DFT results

EtOH adsorbed on AlN(10-10), with one F on each top Al and one H on each top N (coverage 1.08 per nm², intact) was studied in r²SCAN+rVV10, where its smallest H-acceptor separation among surface-donated N-H···O hydrogen bonds equals 2.05 Å and its largest change in C-O bond length on adsorption equals 0.014 Å.

Ta(NtBu)(NEt2)3 adsorbed on hydroxylated bixbyite In2O3(111), with 3.4 bridging OH per nm² (coverage 0.56 per nm², intact) was studied in r²SCAN+rVV10, where its smallest H-acceptor separation among surface-donated O-H···N hydrogen bonds equals 2.14 Å and its largest change in Ta-N bond length on adsorption equals 0.019 Å.